DFT results

| formula | space group | case | functional | remark | result |
|---|---|---|---|---|---|
| N adatom on W(110) | - | the most weakly bound atom of an adsorbed layer of 5.3 N atoms/nm² (3 per cell), with the others left on the surface, most stable site | rev-vdW-DF2 | - | vertical offset of N above the highest atoms of the clean substrate 1.12 Å; N–W nearest-neighbour distance 1.96 Å; distance between N and its nearest N neighbour in the adsorbed layer 3.36 Å; AIM atomic charge q_N -1.23 e |
| hydroxylated monoclinic HfO2(001) surface with a bridging OH density of 7.6 nm⁻² | - | reaction O-H* + Si2Cl6 → O-Si(SiCl3)Cl2* + HCl (first ligand exchange; SiCl3 = trichlorosilyl), 1.06 nm² cell | transition-state theory on RPBE//r2SCAN+rVV10 | r2SCAN+rVV10 missed its lab check on barriers; a higher saddle may lie on the way; a lower path may exist | lg(r/s⁻¹) per free surface site, gas → TS, 1 Torr, 400 °C -11.3 |
| CC(O)O(ads) → CO2(ads) + C(ads) on Mo(110) | - | - | rev-vdW-DF2 | - | d(C–C) at the saddle point for the bond being cleaved 1.91 Å; absolute value of the transition-state imaginary frequency, frozen slab 465 cm-1; net QTAIM charge on the adsorbate in the transition state -1.84 e; zero-point energy correction to the forward activation energy -0.07 eV |
| amorphous phase of In-Ga-Zn-O with 2:2:1 cation stoichiometry | - | Zn atom (neighbours O at 1.90, 2.02, 2.07 and 2.11 Å; nearest metal In at 3.07 Å; 3.83 Å from the defect) at interstitial H (charge +1; as a hydroxyl; nearest metals Ga at 2.2 Å, Ga at 2.5 Å, Ga at 2.7 Å, In at 2.8 Å and Ga at 3.3 Å) | HSE06 ΔSCF on r2SCAN geometries | not checked against measurements; a learned potential made the glass; without the cell's charged background, about 0.2 eV higher per unit of positive charge | core-electron binding energy shift ΔCEBE of Zn 2p from the Zn mean in the defect-free film 0.14 eV |
| am-Ga2O3 | - | O atom (bonded to 3 Ga; 1.69 Å from the defect) at interstitial H (charge +1; as a hydroxyl; nearest metals Ga at 2.4 Å, Ga at 2.5 Å, Ga at 2.6 Å, Ga at 2.7 Å and Ga at 3.2 Å) | LAK on r2SCAN geometries | such values missed their lab check; a learned potential made the glass | ¹⁷O quadrupole coupling C_Q (eQV_zz/h) 4.50 MHz |
| amorphous Ta2O5 with 4.7×10¹⁴ OH/cm² | - | reaction O-H* + MoOCl4 → O-MoOCl3* + HCl, 1.27 nm² cell | r2SCAN+rVV10 | this method missed its lab check on barriers; a lower path may exist; a proton moves first, over the path's highest saddle; one patch of a glass that a learned potential made; other bonds change too; the slab has a lower form | transition-state energy (relative to the separated reactants, after a proton's move) -1.42 eV |
| CHNH* → HCN* + H* on the Mo/N-terminated β-Mo2N(001) surface | - | - | RPBE//rev-vdW-DF2 | not checked against measurements | reaction energy with each species adsorbed separately 0.10 eV |
| amorphous In-Ga oxide (In:Ga = 1:1) | - | H atom (neighbours In at 1.77 Å (which has 4 O), In at 1.91 Å (5 O); nearest O at 2.34 and 2.67 Å) at an O vacancy holding one H (charge 0; as H on metal; the missing O was bonded to 3 In and 1 Ga; nearest metals In at 1.6 Å, Ga at 2.2 Å, In at 2.3 Å, In at 3.3 Å and Ga at 3.6 Å) | HSE06 on r2SCAN geometries | not checked against measurements; a learned potential made the glass; this form is never the stable one in HSE06 | isotropic ¹H HFCC 12.3 MHz; ¹H HFCC (smallest-magnitude principal component) 10.8 MHz; ¹H hyperfine coupling tensor principal component (intermediate in magnitude) 11.4 MHz; largest-magnitude principal value of the ¹H hyperfine tensor 14.7 MHz |
| amorphous Al2O3 with 7.2 OH per nm² | - | surface O atom (bonded to 3 Al; 3.8 Å below the adsorbate-free surface's top heavy atom) beside reacted ZnEt2 (split into C2H5Zn (on O) and C2H5 (on Al)), coverage 0.45 per nm² | PBEsol ΔSCF on r2SCAN+rVV10 geometries | its lab check passed, but had no case like this; one small patch, and a learned potential made the glass; the surface is metastable, as it has a lower form; other products may be lower | O 1s XPS peak position on a binding-energy scale zeroed at the adsorbate-free surface's vacuum level and calibrated with one measured line 535.81 eV; ΔBE(O 1s) vs. the substrate peak -0.23 eV |
| aqueous half-reaction [VCl(H2O)5]²⁺ + e⁻ ⇌ [VCl(H2O)5]⁺ | - | - | ωB97M-V/SMD//B3LYP-D4 with 12 explicit outer waters | the method's mean absolute error on like measurements is 0.19 V | E° vs SHE -0.07 V |
| NbF2 adsorbed on the (10-12) facet of NbSi2 with Si as the terminating layer | - | - | rev-vdW-DF2 | the surface itself rearranges | nearest surface Si distance from adsorbate Nb 2.53 Å; nearest-neighbour distance from adsorbate Nb to surface Nb 3.06 Å; nearest surface Nb distance from adsorbate F 2.21 Å; max. Nb-F bond length (adsorbate) 2.09 Å |
| am-InGaZnO4 | - | O atom (bonded to 3 In and 1 Zn; 3.62 Å from the defect) at interstitial H (charge +1; as a hydroxyl; nearest metals Ga at 2.3 Å, In at 2.7 Å, In at 2.8 Å, Ga at 2.8 Å and In at 3.0 Å) | LAK on r2SCAN geometries | such values missed their lab check; a learned potential made the glass; the sign means little, as η is near 1 | ¹⁷O quadrupole coupling C_Q (eQV_zz/h) 1.80 MHz |
| HCO adsorbed on Al-terminated RuAl(100) | - | - | rev-vdW-DF2 | this method missed its lab check | formation energy taking CH4(g), H2O(g) and H2(g) as reference states 1.21 eV |
| disilicon dinitride oxide (Si2ON2) | Cmc21, orthorhombic | Pb at the Si position (Pb_{Si}), with the pure elements as reservoirs | rev-vdW-DF2 with HSE06 band edges | not converged with the cell's size; not checked against measurements | energy of defect formation with the Fermi level at the gap centre 7.07 eV; energetically most favorable charge state, Fermi level halfway between VBM and CBM 0.00 e |
| zinc-blende GaAs | F-43m | interstitial C, charge 0, spin 1, about Cs symmetry, nucleus: Ga with 1 C at 1.97 Å and 3 As at 2.43 to 2.54 Å, 1.97 Å from the atom with the most spin, the higher in isotropic coupling's size of 2 such | HSE06 | the isotropic part lacks core polarization | principal value of A(⁶⁹Ga) closest to zero 73.7 MHz; gallium-69 hyperfine parameter along the principal axis of second-strongest coupling 74.2 MHz; principal value of A(⁶⁹Ga) with the greatest magnitude 86.6 MHz |
| wurtzite AlN alloyed with Li and Hf at 8.33% and 16.7% of the cation sites, respectively | - | stress-free, one quasi-random Al36Hf8Li4N48 cell | r2SCAN+rVV10 | this method missed its lab check | high-frequency dielectric constant perpendicular to the c axis 4.77; ε∞ (E ∥ c) 4.99 |